* rhombohedral Hf2Nb2VC5 in R-3m, Ta atom occupying a Nb lattice site, sublattice concentration 1/8: HSE06 hybrid DFT (remark: doubtful: the cells may differ in a second way, such as a distortion that only some of them made, so their differences needn't come from the stated change) density of electronic states g(E) within roughly 0.4 eV on either side of the Fermi level 0.196 states/eV per atom
* triclinic CaCrP2O7 in P-1, neutral O monovacancy (site 2 of 7), 44-atom supercell: r2SCAN+rVV10 (remark: not the ground state) net magnetic moment of the simulation cell (spin only) 16 μ_B, highest spin moment of any atom 3.301 μ_B
* tetragonal RbBC4N4 in I41/a, Ge atom occupying a B lattice site, sublattice concentration 1/4: r2SCAN meta-GGA (remark: doubtful: the cell's symmetry or starting geometry may have kept it from a lower structure) unit-cell parameter a 7.211 angstrom, c 14.72 angstrom, ⟨d⟩ from the doped site to its 4 NNs 1.904 angstrom, relative variation of the volume per atom 3.241 %
* orthorhombic Al2SSe2(0 1 0) surface in Imm2, 11.3 Å thin film: r2SCAN meta-GGA E_vac − E_VBM 6.6 eV
* hexagonal MgLaPd(10-10) surface in P-62m, 13.2 Å thin film: HISS density of electronic states g(E) within roughly 0.2 eV on either side of the Fermi level 0.676 states/eV per atom
* orthorhombic Y3Pd3ZnCd2 in Amm2: PET-MAD-S 1.6 (machine-learned potential) G_Hill 27.50 GPa, isotropic Young's modulus in the Voigt–Reuss–Hill (VRH) scheme 73.91 GPa, highest zone-center phonon frequency of the computed cell 172.6 1/cm, mixing enthalpy with respect to P-62m YPdZn and P-62m YPdCd 0.016 meV atom⁻¹, polycrystalline Poisson's ratio ν (Hill average) 0.344, isotropic aggregate VP 3.869 km/s
* cubic BaBi3 in Pm-3m: r2SCAN+SOC computed energy band gap 0.0 eV
* trigonal Ag2Cu in P3m1, Cd atom occupying an Ag lattice site (site 3 of 6), sublattice concentration 1/24: MS-B86bl density of electronic states g(E) within roughly 0.4 eV on either side of the Fermi level 0.272 states/eV per atom
* rhombohedral Mg2Pd4AuBi(11-20) surface in R-3m, 9.1 Å thin film: r2SCAN+SOC density of electronic states g(E) within roughly 0.2 eV on either side of the Fermi level 0.402 states/eV per atom
* tetragonal MgNb2Ir3(1 1 0) surface in P4/mmm, 8.2 Å thin film: r2SCAN meta-GGA (remark: doubtful) density of electronic states g(E) within roughly 0.2 eV on either side of the Fermi level 0.606 states/eV per atom
* rhombohedral NaYSSe(11-20) surface in R3m, 6.0 Å thin film: HISS E_vac − E_VBM 5.3 eV
* zinc blende CdSe in F-43m, Te atom occupying a Cd lattice site, x_Te = 12.5%: HSE06 hybrid DFT computed largest energy gap near the Fermi level 0.561 eV, computed ε(lowest unoccupied) − ε(highest occupied) 0.561 eV; vs measured: undoped CdSe (zincblende, F-43m): band gap 1.7 eV (300 K)